## Sn2GeSi3N8 (C2), +1.6% biaxial strain in the (001) plane
PBE results
maximum distance from N to its first-shell neighbors: 2.066 Å
strain perpendicular to the (001) plane: -0.997 %

## SnSiC2 (P3m1, no. 156), 38% unlike-species pairs, P3m1 ordering
MS2 results
remark: doubtful: it includes the strain energy of another functional's geometry
formation enthalpy: 0.4 eV per atom